- TaNaRbCl6 in P-31c, trigonal: r2SCAN+rVV10 d_NN(Ta–Cl) 2.42 Å, d_NN(Na–Cl) 2.76 Å, d_NN(Rb–Cl) 3.23 Å
- Sn3Rh4Sb in Pm, monoclinic: DFT-r2SCAN d_NN(Rh–Sb) 2.61 Å, d_NN(Rh–Sn) 2.64 Å
- GaY2CaO in P4/mmm, tetragonal: DFT-r2SCAN d_NN(Ca–O) 2.34 Å, d_NN(Y–O) 2.36 Å, d_NN(Y–Ga) 3.32 Å
- AgPt2Ca4 in R-3m, rhombohedral: DFT-r2SCAN d_NN(Ca–Pt) 3.00 Å, d_NN(Ca–Ag) 3.08 Å
- SrIrO3 in P63/mmc: DFT-r2SCAN d_NN(Ir–O) 2.02 Å, d_NN(Sr–O) 2.77 Å
- Pt3Rh3V2 in P-6m2, hexagonal: DFT-r2SCAN d_NN(V–Rh) 2.67 Å, d_NN(V–Pt) 2.68 Å
- InZnY2 in Fm-3m, cubic: DFT-r2SCAN d_NN(Y–In) 3.18 Å, d_NN(Y–Zn) 3.18 Å
- TaSrKS4 in P21/m, monoclinic: r2SCAN+rVV10 d_NN(Ta–S) 2.27 Å, d_NN(Sr–S) 3.01 Å, d_NN(K–S) 3.19 Å
- NpNi2Na2Te4 in C2/m, monoclinic: r2SCAN+rVV10 d_NN(Ni–Te) 2.59 Å, d_NN(Np–Te) 3.04 Å, d_NN(Na–Te) 3.25 Å
- X1-thulium oxyorthosilicate: DFT-r2SCAN d_NN(Si–O) 1.60 Å, d_NN(Tm–O) 2.18 Å
- LaYAu2 in P4/mmm: DFT-r2SCAN d_NN(Y–Au) 3.06 Å, d_NN(La–Au) 3.31 Å
- Ir5Fe in Cmmm, orthorhombic: DFT-r2SCAN d_NN(Fe–Ir) 2.69 Å, d_NN(Ir–Ir) 2.69 Å